First-principles data

Calculations on a neutral vacant rhenium site (Va_Re) in ReSTe (space group I-4m2) (24-atom supercell, referenced to the pure elements) with DFT-LDA (remark: doubtful: it includes the strain energy of another functional's geometry) yield a formation enthalpy of 2.42 eV.

With PET-OMat-S (machine-learned potential), we obtain for a neutral Sn-on-S antisite in a sheet of SnS2 (36-atom cell, Sn-rich) a formation enthalpy of 1.73 eV.

Calculations on a neutral vacant germanium site (Va_Ge) in MoGeSi (space group I4mm) (27-atom supercell, referenced to the pure elements) with MACE-MPA-0 (machine-learned potential) yield a formation enthalpy of 1.47 eV.

Calculations on a neutral vacancy (Va_Si) (site 4 of 4) in elemental silicon (space group P-1) (32-atom supercell, referenced to the pure elements) with spline MEAM (force field) yield a formation enthalpy of 2.59 eV.

With DFT (PBEsol), we obtain for a neutral vacant carbon site (Va_C) in Zr2AlC MAX phase (32-atom supercell, referenced to the pure elements) a formation enthalpy of 2.96 eV.

Calculations on a neutral vacant barium site (Va_Ba) in Ba2ZrNbO6 (space group P4/mmm) (30-atom supercell, referenced to the pure elements) with DFT (PBE) yield a formation enthalpy of 2.56 eV.

Calculations on neutral interstitial silicon (Si_i) in ordered Ge0.0625Si0.9375 (space group P3m1) (48-atom cell, Ge-rich growth conditions) with DFT (PBE) (remark: doubtful: it includes the strain energy of another functional's geometry) yield a formation enthalpy of 3.86 eV.

Calculations on a neutral tin antisite on the germanium site (Sn_Ge) in ordered Cu3Sn0.5Ge0.5 (space group Pmm2) (32-atom supercell, referenced to the pure elements) with DFT (PBEsol) yield a formation enthalpy of 0.10 eV.

Calculations on neutral interstitial oxygen (O_i) in ordered W0.5Mo0.5N (space group P3m1) (32-atom supercell, referenced to the pure elements) with DFT (PBEsol) yield a formation enthalpy of 2.54 eV.

With PET-OMAD-S (machine-learned potential), we obtain for neutral interstitial lithium (Li_i) in Cd5ZnS3Se3 (space group P3m1) (48-atom supercell, referenced to the pure elements) a formation enthalpy of -1.07 eV.

With DFT (PBE), we obtain for a neutral vacant oxygen site (Va_O) (site 2 of 2) in Li2TaNbO6 (space group R3) (40-atom supercell, referenced to the pure elements) a formation enthalpy of 6.11 eV.

Calculations on a neutral Ti vacancy in TiSiO4 (space group F-43m) (24-atom cell, from the pure elements) with DFT (PBE) yield a formation enthalpy of 16.67 eV.

With MACE-MPA-0+D3(BJ) (machine-learned potential), we obtain for a neutral vacant chlorine site (Va_Cl) in orthorhombic NaO4Cl (space group Cmcm) (36-atom supercell, referenced to the pure elements) a formation enthalpy of 1.56 eV.

Calculations on a neutral vacant hafnium site (Va_Hf) (site 3 of 3) in ordered Hf0.75Zr0.25Se2 (space group P2/m) (24-atom supercell, referenced to the pure elements) with PET-OMat-S+D3(BJ) (machine-learned potential) yield a formation enthalpy of 7.07 eV.

With DFT (PBEsol), we obtain for a neutral vacant phosphorus site (Va_P) (site 3 of 3) in ordered InP0.6Sb0.4 (space group Cm) (30-atom supercell, referenced to the pure elements) a formation enthalpy of 2.34 eV.

With DFT (PBEsol), we obtain for a neutral tungsten antisite on the molybdenum site (W_Mo) (site 2 of 2) in WMoS3Te (space group Imm2) (24-atom supercell, referenced to the pure elements) (remark: doubtful: it includes the strain energy of another functional's geometry) a formation enthalpy of 0.01 eV.

Calculations on a neutral N vacancy (site 1 of 6) in HfZrMoN3 (space group P3m1) (48-atom cell, from the pure elements) with PET-OMAD-S (machine-learned potential) yield a formation enthalpy of 3.48 eV.

With DFT (PBEsol), we obtain for neutral interstitial lithium (Li_i) in ordered Mg0.75Cd0.25S (space group Pm-3m) (32-atom supercell, referenced to the pure elements) (remark: doubtful: it includes the strain energy of another functional's geometry) a formation enthalpy of 0.32 eV.

With r2SCAN meta-GGA, we obtain for a neutral vacant oxygen site (Va_O) (site 4 of 4) in HfSnGe2O8 (space group Cmm2) (24-atom supercell, referenced to the pure elements) a formation enthalpy of 4.59 eV.

Calculations on a neutral vacant calcium site (Va_Ca) in cubic antiperovskite Ca3SnO (35-atom supercell, referenced to the pure elements) with DFT (PBEsol) yield a formation enthalpy of 2.34 eV.

Calculations on neutral interstitial oxygen (O_i) in HfTiZr2O8 (space group I-42m) (24-atom supercell, referenced to the pure elements) with DFT (PBEsol) yield a formation enthalpy of 1.66 eV.

With r²SCAN+D3(BJ)-ATM, we obtain for neutral interstitial hydrogen (H_i) in Cs5RbCl6 (space group P-3m1) (36-atom supercell, referenced to the pure elements) (remark: doubtful: it includes the strain energy of another functional's geometry) a formation enthalpy of 2.23 eV.

Calculations on a neutral Ni vacancy in CoNiSi4 (space group Pmmn) (24-atom cell, from the pure elements) with PET-OMat-S (machine-learned potential) yield a formation enthalpy of 2.34 eV.

Calculations on a neutral magnesium antisite on the molybdenum site (Mg_Mo) in strontium magnesium molybdenum oxide (space group I4/m) (40-atom supercell, referenced to the pure elements) with DFT (PBE) (remark: doubtful) yield a formation enthalpy of 7.81 eV.

With DFT (PBEsol), we obtain for neutral interstitial hydrogen (H_i) in Ti3TaAl8 (space group Cm) (24-atom supercell, referenced to the pure elements) a formation enthalpy of 0.10 eV.

With vdW-DF-cx, we obtain for a neutral vacant lanthanum site (Va_La) in LaSi2TaO8 (space group I-4m2) (48-atom supercell, referenced to the pure elements) (remark: doubtful: it includes the strain energy of another functional's geometry) a formation enthalpy of 14.29 eV.

With PBE+D3(BJ), we obtain for neutral interstitial lithium (Li_i) in quartz (silicon(IV) oxide) (space group P3121) (27-atom cell, O-rich growth conditions) (remark: doubtful: it includes the strain energy of another functional's geometry) a formation enthalpy of 1.33 eV.

Calculations on a neutral vacant oxygen site (Va_O) (4-fold site) in ferroelectric orthorhombic zirconium(IV) oxide (24-atom cell, O-rich growth conditions) with SevenNet-0 (machine-learned potential) yield a formation enthalpy of 6.09 eV.

With DFT (PBE), we obtain for a neutral O vacancy in Ca3Cu2O4Cl2 (space group I4/mmm) (44-atom cell, from the pure elements) a formation enthalpy of 2.40 eV.

With DFT (PBE), we obtain for a neutral Ti-on-Cu antisite in Ti2CuAl (space group Pmmm) (32-atom cell, from the pure elements) (remark: doubtful: it includes the strain energy of another functional's geometry) a formation enthalpy of 1.00 eV.

Calculations on a neutral phosphorus antisite on the gallium site (P_Ga) in GaAl5P3As3 (space group P3m1) (48-atom supercell, referenced to the pure elements) with r2SCAN meta-GGA yield a formation enthalpy of 2.92 eV.

Calculations on a neutral arsenic antisite on the indium site (As_In) (site 2 of 2) in In2Ga2AsSb3 (space group R3m) (32-atom supercell, referenced to the pure elements) with DFT (PBE) yield a formation enthalpy of 0.99 eV.